BaSi2O2N2 [Pbcn, #60] / r²SCAN / formation enthalpy -2.29 eV per atom
La4N3S [R-3m, #166] / HSE06 / formation enthalpy -1.64 eV per atom
Al7TiW12O48 [P1] / r²SCAN / formation enthalpy -2.59 eV per atom
InPdSc2 [Fm-3m, #225] / r²SCAN / formation enthalpy -0.67 eV per atom
Fe7Mn6 [I4/mmm, #139] / r²SCAN / formation enthalpy 0.02 eV per atom
NiIrP [Pnma] / r²SCAN / formation enthalpy -0.40 eV per atom
SnSbTe3 [P2_1/m, #11] / r²SCAN+rVV10 / formation enthalpy -0.18 eV per atom
BiZrMg [P4/nmm, #129] / r²SCAN / formation enthalpy -0.44 eV per atom
Rh18Zn10SiB8 [P4/mbm] / r²SCAN / formation enthalpy -0.50 eV per atom
K2MgSe2 [Ibam] / r²SCAN+rVV10 / formation enthalpy -1.46 eV per atom
Rb2Ca2Si3O9 [Pc] / r²SCAN+rVV10 / formation enthalpy -3.04 eV per atom
Ba2CoO4 [I4/mmm] / r²SCAN / formation enthalpy -2.21 eV per atom
CuGeO3 (copper metagermanate) [P-1, #2] / r²SCAN+U+rVV10 / formation enthalpy -1.45 eV per atom
Sc5PSe4 [I4/m, #87] / r²SCAN+rVV10 / formation enthalpy -1.86 eV per atom
Ba4Sn11RuO16 [P1] / r²SCAN / formation enthalpy -1.74 eV per atom
AlBa3O5 [I4/mcm, #140] / r²SCAN+rVV10 / formation enthalpy -2.91 eV per atom
cubic perovskite strontium cobaltate [Pm-3m, #221] / r²SCAN / formation enthalpy -1.94 eV per atom
Ga16BeMg7Si8As32 [I-42m, #121] / r²SCANh / formation enthalpy -0.43 eV per atom
Zn3Ni2Mn4O12 [C2/c] / r²SCAN+U / formation enthalpy -1.79 eV per atom
In3Se2 [R-3m, #166] / r²SCAN+rVV10 / formation enthalpy -0.48 eV per atom
LiCaNi2Ge2 [P-3m1] / r²SCAN / formation enthalpy -0.53 eV per atom
MoSn3Cu8S12 [P1, #1] / B3LYP / formation enthalpy -0.45 eV per atom
AuCo2Te4 [Fd-3m, #227] / r²SCAN+rVV10 / formation enthalpy -0.15 eV per atom
SrCaTi2O6 [Pmc21] / r²SCAN / formation enthalpy -3.44 eV per atom